{"formula": "(0001)-oriented SiC (4H polytype) with one hydrogen atom bonded to each uppermost silicon atom", "case": "those unreacted Si-H bonds that were held in place (8 per cell) around the step Si-H* + SiMe3(NMe2) → Si-SiMe3* + HNMe2, cell area 1.0 nm²", "xc": "finite-field PBEsol", "remark": "not checked against measurements; each bond is taken as a local mode", "total IR int. of their str. modes (before step, out-of-plane E-field) [km/mol]": 100}
{"formula": "subsurface O interstitial in Pd(111)", "case": "weakest-bound O at 15.1 atoms/nm² (9/cell), most stable subsurface site at depth ≤ 2.15 Å, others still adsorbed", "xc": "rev-vdW-DF2", "remark": "a host atom moved far off its site; metastable, as a structure with a displaced host atom lies over 1 eV lower", "vertical position of O above the clean surface's outermost atoms [Å]": -0.51, "nearest O–Pd separation [Å]": 1.93, "distance from O to its nearest O neighbor in the adlayer [Å]": 2.65, "net charge on oxygen (Bader partitioning) [e]": -0.73}
{"formula": "pristine anatase TiO2(101)", "case": "ordered monolayer of the phosphonic acid C12H24F3O3P (R-PO(OH)2 → RPO3H* + H*, R = 12,12,12-trifluorododecyl, H* on a surface anion), areal density 3.45 nm⁻², 2-molecule supercell", "xc": "rev-vdW-DF2", "N_gauche in the tails [per cell]": 0, "avg. no. of bonds to substrate [per molecule]": 1.5, "mean bonding distance between oxygen in the molecule and titanium in the surface [Å]": 2.00}
{"formula": "the reaction Si3H8* → SiH3SiH2SiH2* + H* on Si-terminated NbSi2(10-12) precovered with 7.8 CH3 per nm²", "case": "1.53 nm² cell", "xc": "r2SCAN+rVV10//rev-vdW-DF2", "remark": "the same calculation in rev-vdW-DF2 missed its lab check on clean surfaces' barriers; the surface itself rearranges; it may split as it lands; may include a further rebuilding of the surface; getting through the layer probably has a higher barrier; the top lies below the separated reactants or products", "activation energy from the adsorbed reactant [eV]": -0.01}
{"formula": "ferroelectric orthorhombic HfO2", "case": "Ti_{Hf}, charge -2, spin 1, about C1 symmetry, nucleus: Hf with 7 O at 2.06 to 2.28 Å, 3.51 Å from the atom with the most spin", "xc": "DD-PBE0 on HSE06 geometries", "remark": "the electron may be partly the host's own", "Voronoi spin population of the atom [electrons]": 0.003}
{"formula": "vapor-phase conversion of InH2Cl and SiH4 into InH3 and SiH3Cl by exchange of ligands", "xc": "transition-state theory with Eckart tunneling on PW6B95-D3(BJ)//ωB97X-D3(BJ)", "remark": "not checked against measurements", "log10 k_HPL at 100 °C (k in cm³/molecule/s)": -23.4, "log10 k_HPL at 200 °C (k in cm³/molecule/s)": -21.1, "log10 k_HPL at 300 °C (k in cm³/molecule/s)": -19.6, "log10 k_HPL at 400 °C (k in cm³/molecule/s)": -18.5}
{"formula": "a-SiO2 surface at a coverage of 4.1 OH/nm²", "case": "band of the symmetric Si-O stretch of OH bonded to Si (mixed with the Si-O stretch of OH bonded to Si; one mode per cell), cell area 1.5 nm²", "xc": "HSE06-D3(BJ)", "remark": "such values missed their lab check in r2SCAN+rVV10; one small patch, and a learned potential made the glass", "harmonic normal-mode frequency [cm⁻¹]": 911}
{"formula": "amorphous InGaZnO_x (In/Ga/Zn molar ratio 10/1/1)", "case": "O atom (bonded to 4 In; 3.31 Å from the defect) at interstitial H (charge -1; as a hydroxyl; nearest metals In at 2.4 Å, In at 2.5 Å, In at 2.7 Å, In at 2.9 Å and Ga at 3.2 Å)", "xc": "LAK on r2SCAN geometries", "remark": "such values missed their lab check; a learned potential made the glass; it may ionize in a larger cell; metals trap two of the electrons, and in HSE06 such forms are almost never as stable as charge +1; includes a lasting rearrangement of the glass", "electric quadrupole coupling constant C_Q of the O-17 nucleus [MHz]": 3.76}
{"formula": "H-saturated Ge(100)-2×1 (two H per dimer, one on each Ge)", "case": "band of the skeletal bend at N bonded to two C and Hf (mixed with the skeletal bend at Hf bonded to Ge and three N; the higher in wavenumber of 2 such; one mode per cell) at the reacting site after the step Ge-H* + Hf(NEtMe)4 → Ge-Hf(NEtMe)3* + HNEtMe, cell area 1.3 nm²", "xc": "rev-vdW-DF2", "remark": "the product may have lower forms", "harmonic normal-mode frequency [cm⁻¹]": 415}
{"formula": "a 6-layer stack of WS2 in AbA BcB CaC BcB CaC AbA stacking", "case": "sites lettered from the bottom, anions in capitals", "xc": "HSE06 on r2SCAN+rVV10 geometries", "remark": "not checked against measurements", "average electrostatic potential at the atoms of layer 2 relative to those of layer 1 (layers numbered from the bottom) [mV]": -41.6, "average electrostatic potential at the atoms of layer 3 relative to those of layer 2 (layers numbered from the bottom) [mV]": -48.8, "average electrostatic potential at the atoms of layer 4 relative to those of layer 3 (layers numbered from the bottom) [mV]": 48.9, "average electrostatic potential at the atoms of layer 5 relative to those of layer 4 (layers numbered from the bottom) [mV]": -49.5, "average electrostatic potential at the atoms of layer 6 relative to those of layer 5 (layers numbered from the bottom) [mV]": -54.4}
{"formula": "reaction Hf(CH3)Cp2* → HfCp2* + CH3* on Si-terminated HfSi(210) (axes b < c < a)", "xc": "harmonic transition-state theory on r2SCAN+rVV10//rev-vdW-DF2", "remark": "the same calculation in rev-vdW-DF2 missed its lab check on barriers", "log₁₀ of the forward rate constant kf (s⁻¹) at 200 °C": 1.9, "log₁₀ of the forward rate constant kf (s⁻¹) at 300 °C": 4.0, "log₁₀ of the forward rate constant kf (s⁻¹) at 400 °C": 5.4, "300 °C reverse rate constant per site at unit coverages, log10(k/s⁻¹)": 11.5}
{"formula": "amorphous Ga-Zn oxide (Ga:Zn = 5:1)", "case": "Ga atom (bonded to 5 O; 3.56 Å from the defect) at interstitial H (charge +1; as a hydroxyl; nearest metals Ga at 2.3 Å, Ga at 2.8 Å, Ga at 2.9 Å, Zn at 2.9 Å and Ga at 3.1 Å)", "xc": "HSE06 on r2SCAN geometries", "remark": "such values missed their lab check; a learned potential made the glass", "⁷¹Ga quadrupolar coupling constant C_Q [MHz]": 25.5}
{"formula": "initially clean (111) surface of Cu2O after 7.3 O per nm² have each been replaced by 2 Cl", "case": "1.24 nm² surface cell", "xc": "r2SCAN+rVV10", "remark": "a rebuilt layer, which a real surface needn't reach; from a provisional projection", "mean ICOHP of the intact back bonds to Cu, O before the modification (surface Cu bonded to 1 Cl of the added atoms) [eV]": -0.99, "mean ICOHP of the intact back bonds to Cu, O after the modification (surface Cu bonded to 1 Cl of the added atoms) [eV]": -0.93}
{"formula": "(111) surface of silicon with every outermost atom terminated by a single bromine atom", "case": "etch step (*Si)3SiBr + MeOH(g) → (*Si)3Si(OCH3) + HBr(g) (MeOH replacing Br), 1.15 nm² surface cell", "xc": "r2SCAN+rVV10", "barrier ZPE correction (referenced to the adsorbed initial state) [eV]": 0.03, "zero-point energy correction to the TS energy with respect to the isolated reactants [eV]": 0.05, "ΔZPE for reactant adsorption [eV]": 0.02, "zero-point contribution to ΔE_rxn from separated reactants to separated products [eV]": -0.10}
{"formula": "reaction H2O2* → 2 OH* on Mo(110) precovered with 2.3 (EtCp) per nm²", "case": "surface cell area 1.75 nm²", "xc": "optB88-vdW//rev-vdW-DF2", "remark": "the same calculation in rev-vdW-DF2 missed its lab check on clean surfaces' barriers; any barrier to entering the layer is left out; no saddle, as the path falls straight to the products", "highest energy on the proposed pathway, relative to the vapour-phase reactant [eV]": -0.57}
{"formula": "Σ5 (310)[001] STGB in fcc Cu", "case": "loaded normal to the GB at 0 K, lateral dimensions fixed, 40-site bicrystal, minimum width 3.6 Å, GB spacing 12 Å, 520 eV cutoff, strain relative to the clean bicrystal length, tension positive", "xc": "DFT (PBEsol)", "normal stress at 0% strain [GPa]": 1.0, "normal stress at 3% strain [GPa]": 6.2, "normal stress at 6% strain [GPa]": 10.4, "normal stress at 9% strain [GPa]": 13.7, "normal stress at 12% strain [GPa]": 16.0, "normal stress at 15% strain [GPa]": 18.0}
{"formula": "zinc-blende GaP", "sg": "F-43m", "case": "vacancy of P, net spin 1 μB at charge -2 and 0 μB at charge -3", "xc": "HSE06 + one-dimensional multiphonon theory", "remark": "one charge is never the lowest (negative U); the same atoms are lower as another defect; the carrier changes its orbital on the way; such values missed their lab check badly, and real capture can be far faster", "direct nonradiative multiphonon electron capture cross section at T = 300 K, initial charge state -2 [cm²]": 2.3e-19, "direct nonradiative multiphonon electron capture cross section at T = 150 K, initial charge state -2 [cm²]": 1.3e-20, "direct nonradiative multiphonon electron capture cross section at T = 450 K, initial charge state -2 [cm²]": 7.2e-19, "electron capture coefficient Cn at 300 K by direct multiphonon capture, initial charge state -2 [cm³/s]": 4.3e-12, "Ea of the electron capture cross section around 300 K, defect initially in charge state -2 [eV]": 0.08}
{"formula": "diffusion of the interstitial H in bulk RuAl", "xc": "RPBE", "remark": "the same calculation in r2SCAN missed its lab check", "migration barrier Em [eV]": 0.19}
{"formula": "Ta-O bond breaking by NH3(aq) in Ta2O5 modeled as a TaO(OH)2-OTaO(OH)2 cluster", "case": "3 additional explicit waters, etchant concentration 1 mol/L, via initial coordination of the entering group to the metal", "xc": "r2SCAN-D4/SMD//B3LYP-D4", "remark": "this method missed its lab check; includes the metal's uptake of water; the metal may hold too few waters; forms with a further bridge, which can be much lower, were left out", "Gibbs free energy difference ΔG at 25 °C of transition state 1 (Ta-N formation accompanied by H transfer) with respect to the sum of the isolated reactants [kJ mol⁻¹]": -37.0, "free energy at 25 °C of the intermediate with the bond unbroken and a new non-aqua ligand on the metal centre, relative to the isolated reactants [kJ mol⁻¹]": -73.2, "G(TS2) − G(separated reactants) for the Ta–O bond-breaking step at 25 °C [kJ mol⁻¹]": -34.9}
{"formula": "Sb2 Te3", "case": "Sb primary knock-on atom (PKA), tetradymite, 140-atom cell, T = 0 K, lattice relaxed with r2SCAN+rVV10, knock-on atom with 6 Te neighbours, direction about 3° from pointing straight away from one of them, 3° from pointing straight at a bonded neighbour, 127° to the c axis, 0.2 Å miss distance from the Te atom 3.2 Å ahead, one MD trajectory, recoil energy 22.6 eV", "xc": "r2SCAN molecular dynamics", "final number of antimony vacancies (V_Sb)": 0.00, "final number of tellurium vacancies (V_Te)": 1, "total number of atoms left in interstitial, off-lattice or antisite positions": 2, "number of same-species replacements": 0.00, "final displacement of the primary knock-on atom [Å]": 0.1}
{"formula": "clean α-Al2O3(0001) surface", "case": "reaction AlCl3* + PEt3(g) → AlCl3(PEt3)* at a top Al atom (originally bonded to 3 O), 1.37 nm² surface cell", "xc": "HSE06-D3(BJ)//r2SCAN+rVV10", "remark": "not checked against measurements; a state may be metastable", "reaction energy of the ligand's uptake [eV]": 0.69}
{"formula": "Co", "sg": "Fm-3m", "case": "in shear on (111) along [1-10], other stresses relaxed", "xc": "DFT (PBEsol)", "τ_true at shear strain γ = 17.5% [GPa]": 7.08}
{"formula": "hexagonal Si2 V1", "sg": "P6222, no. 180", "case": "interstitial He diffusion, along the slowest direction, in the (001) plane", "xc": "RPBE + harmonic transition-state theory on rescaled r2SCAN geometries and vibrations", "remark": "not checked against measurements; rough, as the barrier is comparable to kT; most of the impurity would be trapped at vacancies, so a measured diffusivity would be lower; reaching this path from the most stable site may cost more", "log10 diffusivity (m²/s, T = 100 °C)": -10.8, "log10 diffusivity (m²/s, T = 400 °C)": -9.1, "log10 diffusivity (m²/s, T = 800 °C)": -8.4, "diffusion Ea (local Arrhenius slope, 400 °C) [eV]": 0.27, "log₁₀ of the diffusivity prefactor in m²/s at 400 °C": -7.1}
{"formula": "elementary step Si3H8* → SiH3SiH2* + SiH3* on the Si-terminated tetragonal WSi2(112) slab bearing 4.8 CH3 species per nm²", "case": "surface cell area 1.24 nm²", "xc": "harmonic transition-state theory on RPBE//rev-vdW-DF2", "remark": "the barrier may be too high, as the path starts above the reactants' lowest state; the layer rearranges into a higher form than its reference, and a lower one may exist; DFT didn't follow the whole path", "common logarithm of the reaction probability per surface collision from the gas phase at 300 °C, layer blocking not included": -31.1}